With r2SCAN meta-GGA, we obtain for AcO12Pa3Rb4 (space group #229) a wavelength of the dip in reflectivity of 600 nm and a reflectance at the dip minimum of 2 %.
Calculations on Ba4CaMg5 (space group #123) with r2SCAN meta-GGA yield a wavelength of the dip in reflectivity of 700 nm and a reflectance at the dip minimum of 49 %.
Calculations on CaMnCoGe2 (space group I-4m2) with r2SCAN meta-GGA yield a wavelength of the dip in reflectivity of 470 nm and a reflectance at the dip minimum of 43 %.
With r²SCAN+rVV10, we obtain for Cl7Cs3In2 (space group #139) a wavelength of the dip in reflectivity of 650 nm and a reflectance at the dip minimum of 2 %.
Calculations on AsBaPt (space group #198) with r²SCAN+rVV10 yield a wavelength of the dip in reflectivity of 510 nm and a reflectance at the dip minimum of 38 %.
Calculations on AuN2Ni6Zn (space group #225) with r2SCAN meta-GGA yield a wavelength of the dip in reflectivity of 600 nm and a reflectance at the dip minimum of 31 %.
With r2SCAN meta-GGA, we obtain for Ge2YZn2 (space group #63) a wavelength of the dip in reflectivity of 420 nm and a reflectance at the dip minimum of 52 %.
With r2SCAN meta-GGA, we obtain for MgRu4Y5 (space group #123) a wavelength of the dip in reflectivity of 480 nm and a reflectance at the dip minimum of 38 %.
Calculations on Cu2MgSi2 (space group #139) with r2SCAN meta-GGA yield a wavelength of the dip in reflectivity of 660 nm and a reflectance at the dip minimum of 37 %.
Calculations on AlIr2SiSr2 (space group #99) with r2SCAN meta-GGA yield a wavelength of the dip in reflectivity of 400 nm and a reflectance at the dip minimum of 33 %.
With r2SCAN meta-GGA, we obtain for FeN3Np2 (space group #71) a wavelength of the dip in reflectivity of 570 nm and a reflectance at the dip minimum of 33 %.
With r²SCAN+rVV10, we obtain for Ag5La4Sb7 (space group #121) a wavelength of the dip in reflectivity of 540 nm and a reflectance at the dip minimum of 43 %.